Calculated properties

## cubic Rh3Ga5Ge2 (I-43m)
r²SCAN results
formation energy per atom: -0.46 eV/atom

## orthorhombic ScOF (Fdd2)
r²SCAN results
formation energy per atom: -4.06 eV/atom